| Compound | Symmetry | System | Functional | Remark | Result |
|---|---|---|---|---|---|
| Cd₂SeTe | P3m1 | - | Stillinger-Weber (force field) | - | atomic volume 30.7 Å³ per atom |
| CaMg₂ZnBi₂N₆ | P1 | - | LDA | doubtful: the gap is so narrow that the bands may be inverted | electron band mass 0.08 m0 |
| Nb₂BSb | P6₃/mmc | - | GGA-PBEsol | - | atomic volume 16.1 Å³ per atom |
| Ba₂CdF₆ | P3̄m1 | on the lattice of Ba2MgF6 | r²SCAN | - | average nearest-neighbor distance ⟨d_NN⟩ 2.257 Å; mean distance d_avg of the 6 nearest atoms from the Cd site 2.150 Å |
| Y₂Fe₂BC | Imma | - | LDA | doubtful: it includes the strain energy of another functional's geometry | formation energy per atom -0.42 eV per atom |
| beta-Ge₃N₄ | P6₃/m | +3.6% shear strain between [1-100] and [11-20] | HSE | - | computed band gap 3.73 eV |
| SnGeSi | P-3m1 | +3% biaxial strain in the (0001) plane | GGA-PBEsol | - | atomic volume 26.6 Å³ per atom |
| Ru₂CoNi₂ | C2/m | - | PBEsol+SOC | - | net spin moment 0.53 μB/atom |